First-principles data

LaTiMnGe₂ (I-4m2, no. 119); r²SCAN; net magnetic moment μ: 0.0 μ_B/atom
Sr₂Pd₁₂Si₇ (P-6, no. 174); r²SCAN; σ_abs/V for a small spherical nanoparticle in water at λ = 400–700 nm: 21 μm²/μm³; σ_abs/V for a small spherical nanoparticle in water at λ = 700–1350 nm: 5.1 μm²/μm³
KPaVO₄ (Imma, no. 74); r2SCAN+U; calculated bandgap: 1.4 eV
CsYbP₂O₇ (P2₁/c, no. 14); r²SCAN; elastic constant C44: 21.0 GPa; elastic constant C55: 18.2 GPa; elastic constant C66: 51.7 GPa; elastic constant C15: 3.5 GPa; elastic constant C25: 0.9 GPa; elastic constant C35: 3.0 GPa